Computed values

| Compound | Symmetry | Functional | Result |
|---|---|---|---|
| Li6Ir2Ga | #166 | DFT (r2SCAN) | plasma frequency 5.51 eV; rms Fermi velocity 6.84 ×10⁵ m/s; resistivity times mean free path 12.0 ×10⁻¹⁶ Ω m²; lowest plasma frequency 3.09 eV; highest plasma frequency 8.47 eV; resistivity times mean free path along best axis 5.33 ×10⁻¹⁶ Ω m² |
| KPt5 | P6/mmm | DFT (r2SCAN) | plasma frequency 4.86 eV; rms Fermi velocity 4.64 ×10⁵ m/s; resistivity times mean free path 10.7 ×10⁻¹⁶ Ω m²; lowest plasma frequency 4.57 eV; highest plasma frequency 5.41 eV; resistivity times mean free path along best axis 8.58 ×10⁻¹⁶ Ω m² |
| GdMo2Al4 | #139 | DFT (r2SCAN) | plasma frequency 3.51 eV; rms Fermi velocity 4.09 ×10⁵ m/s; resistivity times mean free path 17.7 ×10⁻¹⁶ Ω m²; lowest plasma frequency 3.28 eV; highest plasma frequency 3.62 eV; resistivity times mean free path along best axis 15.7 ×10⁻¹⁶ Ω m² |
| ZrNi4Rh | F-43m | DFT (r2SCAN) | plasma frequency 3.14 eV; rms Fermi velocity 2.27 ×10⁵ m/s; resistivity times mean free path 12.4 ×10⁻¹⁶ Ω m²; spin polarisation of current -8 % |
| LaRuAl | Pnma | DFT (r2SCAN) | plasma frequency 3.57 eV; rms Fermi velocity 4.24 ×10⁵ m/s; resistivity times mean free path 17.5 ×10⁻¹⁶ Ω m²; lowest plasma frequency 2.99 eV; highest plasma frequency 4.04 eV; resistivity times mean free path along best axis 12.2 ×10⁻¹⁶ Ω m² |
| Ac2AgO4 | I4/mmm | DFT (r2SCAN) | plasma frequency 3.20 eV; rms Fermi velocity 8.82 ×10⁵ m/s; resistivity times mean free path 42.1 ×10⁻¹⁶ Ω m²; lowest plasma frequency 0.07 eV; highest plasma frequency 3.92 eV; resistivity times mean free path along best axis 28.1 ×10⁻¹⁶ Ω m² |
| NiCu2Zn | #12 | DFT (r2SCAN) | plasma frequency 6.79 eV; rms Fermi velocity 7.73 ×10⁵ m/s; resistivity times mean free path 8.46 ×10⁻¹⁶ Ω m²; lowest plasma frequency 5.95 eV; highest plasma frequency 7.46 eV; resistivity times mean free path along best axis 7.51 ×10⁻¹⁶ Ω m² |
| Sc5Ni2Ag | I4/mcm | DFT (r2SCAN) | plasma frequency 1.92 eV; rms Fermi velocity 1.84 ×10⁵ m/s; resistivity times mean free path 28.1 ×10⁻¹⁶ Ω m²; lowest plasma frequency 1.83 eV; highest plasma frequency 2.08 eV; resistivity times mean free path along best axis 27.1 ×10⁻¹⁶ Ω m² |
| Ti6Rh5Pt | Immm | DFT (r2SCAN) | plasma frequency 4.51 eV; rms Fermi velocity 3.60 ×10⁵ m/s; resistivity times mean free path 10.1 ×10⁻¹⁶ Ω m²; lowest plasma frequency 3.95 eV; highest plasma frequency 5.41 eV; resistivity times mean free path along best axis 7.29 ×10⁻¹⁶ Ω m² |
| VMnCo2 | #225 | DFT (r2SCAN) | plasma frequency 3.79 eV; rms Fermi velocity 3.13 ×10⁵ m/s; resistivity times mean free path 11.9 ×10⁻¹⁶ Ω m²; spin polarisation of current 67 % |
| Hf2ZrNi2AuZn3 | #38 | DFT (r2SCAN) | plasma frequency 3.56 eV; rms Fermi velocity 3.73 ×10⁵ m/s; resistivity times mean free path 15.7 ×10⁻¹⁶ Ω m²; lowest plasma frequency 2.30 eV; highest plasma frequency 5.11 eV; resistivity times mean free path along best axis 8.31 ×10⁻¹⁶ Ω m² |
| La3NiZn2 | #62 | DFT (r2SCAN) | plasma frequency 2.11 eV; rms Fermi velocity 2.29 ×10⁵ m/s; resistivity times mean free path 27.4 ×10⁻¹⁶ Ω m²; lowest plasma frequency 2.01 eV; highest plasma frequency 2.25 eV; resistivity times mean free path along best axis 24.8 ×10⁻¹⁶ Ω m² |